## monoclinic ZrO2 [P21/c], Mn on Zr's site, charge -1, spin 2, about C1 symmetry, nucleus: O with 3 Zr at 2.07 to 2.13 Å, 2.78 Å from the atom with the most spin
HSE results
p-projected spin magnetization within the atom's PAW sphere: 0.009 electrons

## lateral Sn transport along the coincidence interface of the (111) face of Rh with the Si-terminated (111) face of 3C-SiC, periodic interface cell with 4:3 surface cells, 30° between the lattices, SiC strain 0.7% × 0.7%
RPBE results
remark: the same calculation in r2SCAN missed its lab check; an idealized interface
energy of Sn in the substitutional position above its ground-state configuration there: 0.00 eV
energy of the Sn–vacancy pair on the Rh lattice sites above the Sn ground-state configuration there: 1.12 eV

## H–Si(100)(2×1) with one Si–H bond per dimer atom, Cu atom (in C5H7CuO2; bonded to 2 O, and to 2 Si of the surface) of the adsorbed product of the step Si-H* + Cu(acac)2 → Si-Cu(acac)* + Hacac, adsorbed at a surface density of 0.85 × 10¹⁴ per cm²
HSE06 ΔSCF on r2SCAN+rVV10 geometries results
remark: not checked against measurements; the product may have lower forms; less sure for a transition metal in a compound
core-level Cu 2p3/2 binding-energy shift (relative to Cu bonded to 2 O and 2 C in gaseous Cu(hfac)(vtms)): -2.27 eV

## isolated Mg adatom on an h-BN monolayer
GGA-PBEsol results
remark: the same calculation in r2SCAN+rVV10 missed its lab check on metal adatoms
E$_{ads}$ (vs. isolated atom, negative = bound): -0.066 eV

## beta-Si3N4 [P63/m], Ge on Si's site next to Ge on Si's site, charge -2, atom: Ge with 3 N at 1.95 to 2.00 Å, part of the defect
r2SCAN ΔSCF results
remark: such values missed their lab check
Ge 2p XPS chemical shift vs. Ge on the Si site (q = 0): -2.79 eV
initial-state Ge 2p binding-energy shift with respect to the Ge_Si defect with charge 0: -2.67 eV
Ge 2p XPS shift due to final-state effects (referenced to germanium substituting for silicon in the 0 charge state): -0.12 eV

## Si(OH)$_3$-Si(SiH$_3$)$_3$ + HO$_2$⁻ reaction in water (Si–Si bond oxidation, silicon cluster model), stepwise oxidation mechanism, 3 additional explicit waters, etchant concentration 1 mol/L
B3LYP-D4/C-PCM results
remark: this method missed its lab check
ΔG(lower → upper point) at T = 25 °C using the barrier-determining pair from ωB97M-V: 55.0 kJ mol⁻¹

## SrTiO$_3$ in the cubic Pm-3m structure with 3.7% of the Ti atoms replaced by Nb (6.2×10²⁰ cm⁻³), periodic charge-neutral doping, pristine r2SCAN lattice constants, SOC not included
TASK on r2SCAN geometries results
remark: not checked against measurements; forms that distort the whole host were lower
number of free electrons per dopant atom: 1

## monoclinic (P21/c) Hf0.5Zr0.5O2 with La on 12.5% of the cation sites and F on 6.25% of the anion sites, stress-free, one quasi-random Hf14Zr14La4O60F4 cell
DFT-LDA results
average clamped static dielectric constant: 19.3
lowest principal low-frequency permittivity at constant strain, electronic plus ionic: 17.2
middle principal static relative permittivity at fixed strain: 19.0
largest principal static relative permittivity ε^S: 21.5

## (101) surface of α-cristobalite SiO$_2$ with 4.9 Q³ silanols per nm², reaction Zn-O-H* + ZnEt2 → Zn-O-ZnEt* + C2H6 (next cycle's ligand exchange; following O-H* + ZnMe2 → O-ZnMe* + CH4 and then O-ZnMe* + H2O → O-Zn(OH)* + CH4; the grafted Zn is bonded to one O and one OH of the surface), 1.63 nm² surface cell
HSE06-D3(BJ)//r2SCAN+rVV10 results
remark: not checked against measurements; the reference surface relaxed to a lower form
adsorption energy E$_{ads}$ of the reactant (negative = exothermic): -0.70 eV
reaction energy with reactants and products at infinite separation: -1.07 eV
reaction energy from isolated reactants to adsorbed products (before desorption): -1.09 eV
desorption energy of the gaseous byproduct: 0.02 eV

## amorphous-phase InGaZnO$_4$, reaction Zn-O + NH3 → Zn-NH2 + H-O of one molecule with one Zn-O bond, at a representative 1.97 Å Zn–O bond, attacked Zn coordinated by 5 O, leaving O by 1 Zn and 3 In at 92°, 115° and 139° to the bond
rev-vdW-DF2 on r2SCAN+rVV10 geometries results
remark: barely checked against measurements; a learned potential made the glass; other bonds change too; probably about 0.2 eV too low, to judge by coupled cluster on molecules; the search is unsure in glasses with a metal; includes the molecule's move from another atom, where it may react more easily; the attacked bond doesn't fully break
ΔE‡ relative to the molecule's lowest minimum beside the bond: 1.84 eV

## free-standing (001) slab of polar orthorhombic (Pca21) Hf$_{0.5}$Zr$_{0.5}$O$_2$ with 6 cation layers, polar c axis, alternate Hf and Zr layers, 1 × 2 in-plane cell, OH⁻/H⁺ passivation (2 of each, OH⁻ on the positive face, H⁺ on the negative face), 2 Lu-for-Hf substitution and 1 O vacancy per 53 Å² cell, dopants in the outermost cation plane at the positive face
r2SCAN+rVV10 results
remark: not checked against measurements; includes a lasting rearrangement of the host
average bond-vector distortion on doping, cation layer 1 counted from the P⁺ face: 0.52 Å
average bond-vector distortion on doping, cation layer 2 counted from the P⁺ face: 0.22 Å
average bond-vector distortion on doping, cation layer 3 counted from the P⁺ face: 0.07 Å
average bond-vector distortion on doping, cation layer 4 counted from the P⁺ face: 0.02 Å
average bond-vector distortion on doping, cation layer 5 counted from the P⁺ face: 0.01 Å
average bond-vector distortion on doping, cation layer 6 counted from the P⁺ face: 0.00 Å

## H-decorated O vacancy near the Al$_2$O$_3$ interface on the In-terminated InAs(001) surface, 0.4 Å into the amorphous Al2O3 from interface 1, the upper cation-terminated (001) face of InAs against Al2O3
HISS results
remark: one site in one model; includes a wider rearrangement of the stack; a lower structure may be missing; the passivant doesn't stay bonded at the defect; its depth differs with its charge; not checked against measurements
reaction energy ΔE of passivation by atom exchange with H$_2$ molecules, for a Fermi level in the middle of the InAs band gap (ΔE < 0 if exothermic): 0.05 eV